Simulation summary

r2SCAN+rVV10 with HSE06 band edges gives the point defect Cl_i in Cs2LiScCl6 [R-3m] (in the growth that favours it most) a formation energy for E_F in the middle of the band gap of 2.01 eV.

r2SCAN meta-GGA gives AuSn4 (101) [I4_1/a] (terminated by half a plane of Sn over Sn, Sn, Sn and Au and, on the other side, terminated by half a plane of Sn over Sn, Sn and Au) an avg. surface energy γ_s of 0.41 J/m² and an azimuthally averaged mean surface stress (tensile > 0) of 1.4 N/m.